Ag₃SO₄F (space group P4̄3m), biaxially strained by -3.6% in the (001) plane
functional: HSE06
calculated smallest direct gap: 3.612 eV
hole mass (harmonic mean over directions): 1.296 m_e
energy relative to the unstrained cell: 4.965 meV/atom
mean in-plane stress, positive in tension: -1.604 GPa

Ba₂PtNi₃ (space group R3̄m), -2% [0001] uniaxial strain
functional: r2SCAN
volume: 18.6 Å³ per atom

SrPdBr₆ (space group R3̄)
functional: r2SCAN
electron effective mass: 1.85 electron masses

KH2PO3Te (space group Cm)
functional: MACE-MPA-0 (machine-learned potential)
lowest optical phonon at the zone centre (negative if imaginary): 53.60 cm⁻¹

PtSi₂ (space group Pnnm)
functional: PBEsol
bulk modulus: 166 GPa

YAlO3 (space group Pnma), +2% biaxial strain in the (100) plane
functional: DD-PBE0
calculated band gap: 7.77 eV

AgMnSi (space group P4/nmm)
functional: OFR2
magnetic moment: 0.71 μB per atom

G-phase MnAl₁₂
functional: HSEsol
density of states within about 0.4 eV of the Fermi level: 0.201 states/eV per atom

WCrSi4C6 (space group P3m1), +0.8% biaxial strain in the (0001) plane
functional: MS0
magnetic moment: 0.17 μB per atom

Pt₂In₃ (space group P3̄m1)
functional: PBEsol
volume: 19.7 Å³ per atom

Zn2HgSe3 (space group P1), on the lattice of Zn2HgS3
functional: DD-r2SCANH
calculated band gap: 1.48 eV

InZr3Bi5 (space group P6/mmm)
functional: PET-OMat-S (machine-learned potential)
remark: without LO-TO splitting
highest zone-center phonon: 207 cm⁻¹

B5N3As2 (space group Cm)
functional: r2SCAN
volume: 8.7 Å³ per atom

Sn2Pb11Si (space group R3m)
functional: SOGGA
remark: doubtful: it includes the strain energy of another functional's geometry
formation energy: 0.37 eV per atom

Ru₂NiAl₄ (space group R3̄m)
functional: MACE-MPA-0 (machine-learned potential)
remark: without LO-TO splitting
highest zone-center phonon: 349 cm⁻¹

Ca₃SO₆ (space group R3̄)
functional: r2SCAN
shear modulus (Hill average): 54.94 GPa
Young's modulus (Hill average): 145.9 GPa
elastic constant C11: 238.4 GPa
elastic constant C12: 96.15 GPa
elastic constant C13: 88.65 GPa